| Formula | Case | Theory | Remark | Thermochemical threshold at 0 K [eV] |
|---|---|---|---|---|
| gas-phase dissociative electron attachment e⁻ + Zn(dmae)2 → Zn(dmae)⁻ (rearranged) + dmae | dmae: 2-dimethylaminoethoxo | PBE0-D3(BJ)//ωB97X-D3(BJ) | not checked against measurements | 2.79 |
| the gas-phase dissociative ionization e⁻ + RuH2(CO)3 → RuH2(CO)2 + CO⁺ + 2 e⁻ | - | r2SCAN-D4//ωB97X-D3(BJ) | not checked against measurements | 15.62 |
| the gas-phase dissociative electron attachment e⁻ + SbOF3 → SbF3 + O⁻ | - | PBE0-D3(BJ)//ωB97X-D3(BJ) | not checked against measurements | 0.42 |
| ion-pair production in the gas phase (e + FCO → CF⁺ + O⁻ + e) | - | CCSD(T)//ωB97X-D3(BJ) | not checked against measurements | 14.47 |
| dissociative ionization of gaseous ZrClBr2 into ZrBr2 + Cl⁺ + 2 e⁻ by electron impact | - | PBE0-D3(BJ)//ωB97X-D3(BJ) | not checked against measurements | 18.16 |
| gas-phase dissociative electron attachment e⁻ + InMe2(tBu) → InMe(tBu)⁻ + CH3 | - | r2SCAN-D4//ωB97X-D3(BJ) | not checked against measurements | 1.05 |
| the gas-phase ion-pair formation e⁻ + Sb(vinyl)3 → Sb(vinyl)2⁺ + C2H3⁻ + e⁻ | - | B2GP-PLYP-D3(BJ)//ωB97X-D3(BJ) | not checked against measurements | 9.21 |
| the gas-phase dissociative ionization e⁻ + NH3 → NH2⁺ + H + 2 e⁻ | - | ωB97M-V//ωB97X-D3(BJ) | - | 15.65 |